{"formula": "Sr3PdGa10O20", "sg": "C2/m", "xc": "r2SCAN", "conduction-band density-of-states effective mass [m0]": 21, "effective conduction band density of states (300 K) [per cm³]": 2.4e+21, "energy separation to the next conduction band [eV]": 0.21, "hole effective mass [m0]": 3.9, "m*_DOS,h [m0]": 6.4, "effective density of states in the valence band at room temperature [per cm³]": 4e+20}
{"formula": "CaRuO4", "sg": "I4_1/amd", "xc": "r2SCAN", "conduction-band density-of-states effective mass [m0]": 11, "effective conduction band density of states (300 K) [per cm³]": 9.4e+20, "CB1–CB2 separation within the CBM spin channel [eV]": 0.02, "hole effective mass [m0]": 4.8, "m*_DOS,h [m0]": 4.3, "effective density of states in the valence band at room temperature [per cm³]": 2.2e+20}
{"formula": "Eu2Ti2O7", "sg": "Fd-3m", "xc": "r2SCAN", "conduction-band density-of-states effective mass [m0]": 4.2, "effective conduction band density of states (300 K) [per cm³]": 2.2e+20, "CB1–CB2 separation within the CBM spin channel [eV]": 0.04, "energy distance to the bottom of the conduction band of opposite spin [eV]": 2.43, "hole effective mass [m0]": 7.0, "m*_DOS,h [m0]": 6.8}
{"formula": "Na2BiGaBr6", "sg": "R3", "xc": "r2SCAN+rVV10", "conduction-band density-of-states effective mass [m0]": 3.8, "effective conduction band density of states (300 K) [per cm³]": 1.8e+20, "energy separation to the next conduction band [eV]": 0.00, "hole effective mass [m0]": 0.62, "m*_DOS,h [m0]": 0.59, "effective density of states in the valence band at room temperature [per cm³]": 1.1e+19}
{"formula": "LuTaO4", "sg": "I4_1/a", "xc": "r2SCAN", "conduction-band density-of-states effective mass [m0]": 9.5, "effective conduction band density of states (300 K) [per cm³]": 7.3e+20, "energy separation to the next conduction band [eV]": 0.00, "hole effective mass [m0]": 2.8, "m*_DOS,h [m0]": 4.7, "effective density of states in the valence band at room temperature [per cm³]": 2.5e+20}
{"formula": "GeO2", "sg": "C2", "xc": "r2SCAN", "conduction-band density-of-states effective mass [m0]": 0.49, "effective conduction band density of states (300 K) [per cm³]": 8.5e+18, "energy separation to the next conduction band [eV]": 1.68, "hole effective mass [m0]": 5.6, "m*_DOS,h [m0]": 6.7, "effective density of states in the valence band at room temperature [per cm³]": 4.3e+20}
{"formula": "SrPb2S3", "sg": "Immm", "xc": "r2SCAN+rVV10", "conduction-band density-of-states effective mass [m0]": 0.86, "effective conduction band density of states (300 K) [per cm³]": 2e+19, "energy separation to the next conduction band [eV]": 0.22, "hole effective mass [m0]": 0.31, "m*_DOS,h [m0]": 0.51, "effective density of states in the valence band at room temperature [per cm³]": 9e+18}
{"formula": "TlCu2O4", "sg": "C2/c", "xc": "r2SCAN", "conduction-band density-of-states effective mass [m0]": 1.3, "effective conduction band density of states (300 K) [per cm³]": 3.7e+19, "CB1–CB2 separation within the CBM spin channel [eV]": 0.40, "hole effective mass [m0]": 4.1, "m*_DOS,h [m0]": 9.2, "effective density of states in the valence band at room temperature [per cm³]": 7e+20}
{"formula": "Cs2SnBr5Cl", "sg": "I4mm", "xc": "r2SCAN+rVV10", "conduction-band density-of-states effective mass [m0]": 0.40, "effective conduction band density of states (300 K) [per cm³]": 6.2e+18, "energy separation to the next conduction band [eV]": 3.98, "hole effective mass [m0]": 1.4, "m*_DOS,h [m0]": 2.9, "effective density of states in the valence band at room temperature [per cm³]": 1.2e+20}
{"formula": "LaAuS2", "sg": "P2_1/m", "xc": "r2SCAN+rVV10", "conduction-band density-of-states effective mass [m0]": 0.49, "effective conduction band density of states (300 K) [per cm³]": 8.5e+18, "energy separation to the next conduction band [eV]": 0.78, "hole effective mass [m0]": 0.63, "m*_DOS,h [m0]": 2.1, "effective density of states in the valence band at room temperature [per cm³]": 7.4e+19}
{"formula": "PbC2O4·2H2O", "sg": "Pnma", "xc": "r2SCAN+rVV10", "conduction-band density-of-states effective mass [m0]": 12, "effective conduction band density of states (300 K) [per cm³]": 1.1e+21, "energy separation to the next conduction band [eV]": 0.00, "hole effective mass [m0]": 2.2, "m*_DOS,h [m0]": 3.2, "effective density of states in the valence band at room temperature [per cm³]": 1.4e+20}
{"formula": "GaCrS3", "sg": "C2/c", "xc": "r2SCAN", "conduction-band density-of-states effective mass [m0]": 4.4, "effective conduction band density of states (300 K) [per cm³]": 2.3e+20, "CB1–CB2 separation within the CBM spin channel [eV]": 0.00, "hole effective mass [m0]": 2.2, "m*_DOS,h [m0]": 3.2, "effective density of states in the valence band at room temperature [per cm³]": 1.5e+20}